Simulation summary

| Crystal | Symmetry | Case | Method | Remark | Result |
|---|---|---|---|---|---|
| the gas-phase dissociative ionization e⁻ + RhCp(CO)(PF3) → Rh(CO)(PF3)⁺ + Cp + 2 e⁻ | - | - | PBE0-D3(BJ)//ωB97X-D3(BJ) | not checked against measurements | thermochemical threshold energy at 0 K 11.39 eV |
| InGaZnO$_{4}$ in a low-density amorphous state at 5.53 g/cm³ | - | O atom (of those within 4 Å) whose 1s level changes most at interstitial H (charge -1) | HSE06 on r²SCAN geometries | such values missed their lab check; a learned potential made the glass; some sites include a lasting rearrangement of the glass; most sites probably have a lower form | size of the quadrupole coupling C_Q of ¹⁷O (mean over the 4 sites where it's bonded to 2 In, 1 Ga and 1 Zn) 2.95 MHz |
| wurtzite AlN with Y on 8.33% of the cation sites | - | (0001) film at -3% biaxial strain, one quasi-random Al44Y4N48 cell | r²SCAN+rVV10 | this method missed its lab check | optical permittivity perpendicular to c 4.42; optical permittivity along c 4.65 |
| In-Ga-Zn oxide (amorphous, 1:3:2 metal atomic ratio) | - | O atom (bonded to 3 Ga; 3.25 Å from the defect) at interstitial H (charge -1; as H on metal; nearest metals Ga at 1.6 Å, Zn at 1.8 Å, Ga at 3.0 Å, Ga at 3.3 Å and Zn at 3.4 Å) | LAK on r²SCAN geometries | such values missed their lab check; a learned potential made the glass; usually not the lowest form at this charge | quadrupole coupling C_Q of ¹⁷O 3.76 MHz |
| β-silicon nitride | - | carbon on the nitrogen site complexed with a nitrogen vacancy (CN–VN), in its lowest form at each charge | r2SCAN | not checked against measurements | relaxation volume (charge 0) 0.8 Å³; slope of the formation energy with tensile biaxial strain in the (001) plane (charge 0) 2 meV/%; slope of the formation energy with tensile strain under uniaxial stress along [100] (charge 0, minimum over orientations) -2 meV/%; slope of the formation energy with tensile strain under uniaxial stress along [100] (charge 0, maximum over orientations) 5 meV/% |
| isolated slab with 5 metal-atom layers built from bulk antipolar Pbca HfO$_{2}$ in the (211) orientation | - | indexed on a 10.0 × 5.2 × 5.0 Å cell, at +1.5% biaxial strain, bare | r²SCAN+rVV10 | not checked against measurements | mean bond length of O bound to 2 cations (at the surface) 1.99 Å; mean Bader charge of O bound to 2 cations (at the surface) -1.26 e; mean bond length of O bound to 3 cations (at the surface) 2.17 Å; mean Bader charge of O bound to 3 cations (at the surface) -1.34 e; mean bond length of O bound to 4 cations (at the surface) 2.19 Å; mean Bader charge of O bound to 4 cations (at the surface) -1.34 e |
| scission of surface-bound OH into adsorbed H and O on the Si-terminated (011) plane of IrSi (Miller indices referred to axes with b < a < c) | - | - | harmonic transition-state theory on optB88-vdW//rev-vdW-DF2 | the same calculation in rev-vdW-DF2 missed its lab check on barriers | log10 of the forward rate constant in s⁻¹ (200 °C) -1.4; log10 of the forward rate constant in s⁻¹ (300 °C) 1.0; log10 of the forward rate constant in s⁻¹ (400 °C) 2.7; log10 of the backward rate constant in s⁻¹ (300 °C, per site at unit coverages) 10.1 |
| interstitial H near the monoclinic HfO$_{2}$(001)/amorphous SiO$_{2}$ interface | - | 2.3 Å into the monoclinic HfO2 from interface 2, bonded to 1 O at charge +1, bonded to 2 Hf at charge -1 | HISS | one site in one model; its depth differs with its charge; the same calculation in HSE06 missed its lab check | transition level above valence band of monoclinic HfO2 (+1/-1) 5.00 eV |
| Ta(NH2)Cp(CO)3 adsorbed on N-terminated ε-TaN(10-11) | - | - | optB88-vdW//rev-vdW-DF2 | the same calculation in rev-vdW-DF2 missed its lab check | formation energy (against Ta(s), CH4(g), H2O(g), NH3(g) and H2(g)) 5.47 eV |
| second transition state in the aqueous cleavage of the Ge-Ge bond of GeH2(OH)-GeH3 (a cluster model of germanium) by OH⁻ | - | 3 further explicit waters, etchant at 1 mol/L, associative path; at this point: Ge-Ge breaks | B3LYP-D4/C-PCM | - | Ge-Ge distance (bond to the leaving group) 3.223 Å; magnitude of the imaginary frequency 54 cm-1 |
| cubic nickel monoaluminide (NiAl) | Pm-3m | suspended (110)-oriented film, 3.04 nm in thickness,, 15 atomic layers, with 8.6 H atoms/nm² adsorbed in an ordered layer on the top face | RPBE on rescaled r²SCAN geometries | - | density of states at the Fermi level (per atom of the conductor) 0.427 states/(eV atom) |
| surface-bound O$_{2}$ on silicon-terminated tetragonal MoSi$_{2}$(112) | - | - | optB88-vdW//rev-vdW-DF2 | the same calculation in rev-vdW-DF2 missed its lab check on binding energies; the surface itself rearranges; some starts fell apart, so it may be short-lived | harmonic free energy of adsorption at 10 Pa (200 °C) -1.29 eV; harmonic free energy of adsorption at 10 Pa (300 °C) -1.04 eV; harmonic free energy of adsorption at 10 Pa (400 °C) -0.80 eV |
| F in place of one Rh atom in the top plane of the stepped Rh(211) surface | - | F relaxes off the site | r²SCAN+rVV10 on rescaled rev-vdW-DF2 geometries | the same calculation in rev-vdW-DF2 missed its lab check on pure metals; the slab may have a lower magnetic state | substitution energy (F taken from gaseous HF minus ½ H2, Rh returned to solid Rh) -0.20 eV; segregation energy (from the like site 4.5 Å deep, negative if this site is favored) -3.74 eV |
| clean (110) surface of tungsten | - | MoF6 adsorbed on a full inhibitor layer of 3-hexyne (bound by hexyne → C6H9* + ½ H2; 3.4 per nm²), 1.48 nm² cell | transition-state theory on rev-vdW-DF2//r²SCAN+rVV10 | not checked against measurements; each molecule is taken to wait as the bound ion; the adsorbed precursor is ionized, so this holds only at about one per cell; with estimated vibrations | Arrhenius activation energy of molecular desorption (400 °C) 0.96 eV; log10 of the rate constant of molecular desorption in s⁻¹ (250 °C) 6.1; log10 of the rate constant of molecular desorption in s⁻¹ (400 °C) 8.2; log10 of the rate constant of molecular desorption in s⁻¹ (550 °C) 9.5 |
| pre-reaction adduct for gas-phase formation of SiCl$_{2}$(CH$_{2}$CH$_{2}$CH$_{3}$) and SiCl(NH$_{2}$)$_{3}$ from SiCl$_{3}$(CH$_{2}$CH$_{2}$CH$_{3}$) and Si(NH$_{2}$)$_{3}$ | - | doublet; second reactant: a molecular model of a K centre, which is a threefold Si with an unpaired electron; surface modeled: silicon nitride | ωB97X-D3(BJ) | - | entropy at 298 K and 1 bar relative to the separated reactants -161.4 J/(mol K); total Hirshfeld charge on the first reactant's atoms -0.01 e; net spin population on the first reactant's atoms 0.01 |
| amorphous silicon oxycarbide with 9% C and no H (modelled as Si42C10O64) | - | one Cl2 molecule, at one cell's bottleneck, in a ring of 12 Si, 2 C and 10 O atoms, centred 2.88 Å from the nearest atom of the undisturbed glass, closest contact Cl to O 2.93 Å | r²SCAN+rVV10 | not checked against measurements; the glass is a bond-switching model; for the intact gas, which may also react with the glass; the top is approximate, as no saddle converged | barrier to permeation (highest point of the easiest path through the glass, relative to the free gas) -0.18 eV; barrier to diffusion (highest point of the easiest path through the glass, relative to the lowest site) 0.39 eV; zero-point correction to the barrier to permeation 0.02 eV |
| Si–O bond cleavage by H$_{3}$PO$_{4}$ in the low-k organosilicate cluster model Si(CH$_{3}$)$_{2}$(OH)-OSiH$_{3}$ in aqueous solution | - | 3 further explicit waters, etchant at 1 mol/L, an alternative to the lowest path found, associative path | LC-ωPBE-D3(BJ)/SMD//B3LYP-D4 | this method missed its lab check | Gibbs energy barrier at 25 °C (largest rise from the reactants or any minimum reached first) 108.0 kJ/mol |
| a free-standing (001) film of 12 cation layers cut from polar orthorhombic (Pca21) Hf0.5Zr0.5O2 | - | polar axis c, Hf and Zr in alternate planes, 1×2 cell, with 1 × (O²⁻ added on the positive face and O²⁻ taken off on the negative face) per 53 Å² cell | one-shot HSE06 on r²SCAN+rVV10 orbitals and geometries | not checked against measurements; rough, as the bare film leaves this phase | energy change from the bare film (per pair of charges put on the faces, negative if favorable) 1.977 eV |
| amorphous In-Zn oxide (In:Zn = 1:1) | - | In atom (bonded to 5 O; 3.51 Å from the defect) at an O vacancy holding one H (charge +1; as H on metal; the missing O was bonded to 1 In and 3 Zn; nearest metals Zn at 1.7 Å, In at 2.2 Å, Zn at 2.4 Å, Zn at 2.5 Å and In at 3.3 Å) | r2SCAN | such values missed their lab check, which had only other elements; a learned potential made the glass | quadrupole coupling C_Q of ¹¹⁵In 164 MHz; field-gradient asymmetry η 0.53 |
| In-Ga-Zn oxide (amorphous, 1:3:6 metal atomic ratio) | - | O atom (neighbours Zn at 1.93 Å (which has 4 O), Zn at 2.02 Å (5 O), Zn at 2.05 Å (4 O), In at 2.12 Å (5 O)), defect-free, quenched sample 3, 1 eV broadening, energy scale calibrated to ZnO's measured peak | LAK with a full core hole on r²SCAN geometries | not checked against measurements; a learned potential made the glass | peak cross-section of the O K-edge absorption (1st of 3 peaks) 0.86 Mb; peak cross-section of the O K-edge absorption (2nd of 3 peaks) 0.73 Mb; peak cross-section of the O K-edge absorption (3rd of 3 peaks) 0.67 Mb |
| RuAl(110) surface carrying 23.9 adsorbed hydrogen atoms per nm², with no adsorbates beforehand | - | 1.00 nm² cell | r²SCAN+rVV10 | r2SCAN+rVV10's magnetism here may be an artefact | mean Bader charge (added H bonded to 1 Ru) -0.19 e; mean H-Ru bond length (added H bonded to 1 Ru) 1.611 Å |
| a-SiO$_{2}$/a-InGaZnO$_{4}$ interface with a nearby oxygen vacancy | - | 0.8 Å into the amorphous InGaZnO4 from interface 1, at a site bonded to 1 Ga + 1 In + 1 Si | HSE06 | one site in one model | net spin moment (charge state +1) 1 μB; shortest distance across the vacancy, Si-Ga (charge state +1) 3.69 Å; largest Hirshfeld spin of one atom, on Si (charge state +1) 0.52 μB |
| In-Ga-Zn oxide (amorphous, 3:1:1 metal atomic ratio) | - | Zn atom (bonded to 4 O; to 5 O without the defect; 2.11 Å from the defect) at an O vacancy (charge 0; the missing O was bonded to 2 In and 2 Zn; nearest metals In at 1.7 Å, Zn at 2.1 Å, In at 2.2 Å, Zn at 2.6 Å and Ga at 3.2 Å) | LAK on r²SCAN geometries | such values missed their lab check; a learned potential made the glass | quadrupole coupling C_Q of ⁶⁷Zn 35.3 MHz |
| SF$_{6}$/a-SiO$_{2}$ (dried surface, strained exposed Si, 1.4 free OH nm⁻²) | - | coverage 0.69 per nm², intact | ωB97M-V//r²SCAN+rVV10 | the same calculation in r2SCAN+rVV10 missed its lab check; one small patch, and a learned potential made the glass; the surface is metastable, as it has a lower form | adsorption energy (negative if bound) -0.35 eV |
| loss of one H atom from adsorbed CCHCHCHC to the Al/Ir-terminated IrAl(110) surface, leaving CCHCHCC* and H* | - | - | rev-vdW-DF2 | this method missed its lab check | activation barrier from the adsorbed reactant 1.93 eV |
| bcc Mo(110) / Mo-terminated W5Si3-type Mo5Si3(110) junction | - | listed from the bottom up, matched at 18:4 surface cells, strained by up to 1.8%, each crystal's close-packed rows turned from the last one's by 7° | r2SCAN | an idealized interface | interlayer spacing (between the lower Mo and the upper Mo5Si3) 2.43 Å; shortest Mo-Si distance (between the lower Mo and the upper Mo5Si3) 2.59 Å; shortest Mo-Mo distance (between the lower Mo and the upper Mo5Si3) 2.36 Å |
| amorphous ternary oxide containing indium and gallium in a mole ratio of 1 to 1 | - | Ga atom (bonded to 5 O; to 4 O without the defect; 2.54 Å from the defect) at interstitial H (charge -1; as a hydroxyl; nearest metals Ga at 2.5 Å, In at 2.7 Å, Ga at 2.8 Å, In at 3.1 Å and Ga at 3.3 Å) | HSE06 on r²SCAN geometries | such values missed their lab check; a learned potential made the glass; it may ionize in a larger cell; metals trap two of the electrons, and in HSE06 such forms are almost never as stable as charge +1; includes a lasting rearrangement of the glass | quadrupole coupling C_Q of ⁷¹Ga -17.0 MHz |
| 2H-WS2 | P63/mmc | Ru on W's site | HSE06 | a lower state may be missing | lowest stable charge -1 e |
| monoclinic ZrO2 | P21/c | F on O's site next to interstitial H, charge 0, on the O site with 3 Zr at 2.05 to 2.16 Å | r2SCAN | such values missed their lab check | initial-state O 1s binding-energy shift from the perfect crystal (one atom 3.0 Å from the defect's centre) 0.12 eV; initial-state O 1s binding-energy shift from the perfect crystal (one atom 3.2 Å from the defect's centre) -0.05 eV; initial-state O 1s binding-energy shift from the perfect crystal (one atom 3.4 Å from the defect's centre) 0.01 eV; initial-state O 1s binding-energy shift from the perfect crystal (mean over 2 atoms 4.5 Å from the defect's centre) 0.21 eV |
| amorphous SiBCN with 8% H (modelled as Si28B24N54C8H10) | - | reaction B-N + H2O → B-OH + H-N of one molecule with one B-N bond, at one 1.43 Å bond picked as typical, with the attacked B bonded to 3 N, and the leaving N to 3 B at angles of 111° and 123° to the bond | r²SCAN+rVV10 | the glass is a bond-switching model; this glass's gap and easiest reactions may be those of defects | zero-point correction to the energy of the molecule beside the bond before it reacts (relative to the free gas and the empty glass) 0.07 eV |
| the aqueous cleavage of the Si-N bond of Si(NHSiH3)3-NH2 (a cluster model of silicon nitride) by water (helped by ethylenediamine) | - | 3 further explicit waters, etchant at 1 mol/L, associative path | ωB97M-V/C-PCM//B3LYP-D4 | this method missed its lab check | Gibbs energy of the reactant complex relative to the separated reactants (25 °C) 21.3 kJ/mol; Gibbs energy of the first transition state relative to the separated reactants (Si-O forms and H transfer, 25 °C) 70.3 kJ/mol; Gibbs energy of the first intermediate relative to the separated reactants (adduct, 25 °C) 55.9 kJ/mol; Gibbs energy of the second transition state relative to the separated reactants (H transfer, 25 °C) 67.4 kJ/mol; Gibbs energy of the second intermediate relative to the separated reactants (adduct, 25 °C) 23.5 kJ/mol; Gibbs energy of the product complex relative to the separated reactants (25 °C) -27.8 kJ/mol |
| rhombohedral Sb2Te3 | R-3m | Ta on Sb's site | HSE06 | an unsure finite-size correction; a less sure level; a charge may not be stable; this method missed its lab check on levels | zero phonon line (hole capture at charge +1) 0.24 eV; relaxation energy (hole capture at charge +1) 0.09 eV |